formula; space group; system; theory; remark; binding energy (positive for attraction) [eV]
Cu; Fm-3m; B-O pair (interstitial B and interstitial O), 108-site supercell, 2.81 Å apart, sharing 2 host neighbours, B beside 6 Cu, O beside 6 Cu; DFT (r2SCAN); "not checked against measurements; the lone B has another site of nearly the same energy"; -0.118